First-principles data

DFT-HSE06 predicts that Fe substituting for Pt in ZrPtS3Te (space group P3m1) (1 in 4) has a calculated gap between filled and empty levels of 0.000 eV, a net spin moment of the cell of 4 μB and a largest spin moment on one atom of 3.677 μB.
DFT-PBEsol gives the CaZnGe(11-20) surface (space group P63/mmc) (8.5 Å thin film) an electron affinity of 3.5 eV.
DFT-HSE06 predicts that Zn4AuP7 (space group P1) (closely spaced impurity pair) has a calculated widest gap near the Fermi level of 0.911 eV and a calculated gap between filled and empty levels of 0.911 eV.
DFT-HSE06 predicts that Ba5Bi2O2 (space group C2/m) has a calculated smallest direct gap of 1.461 eV.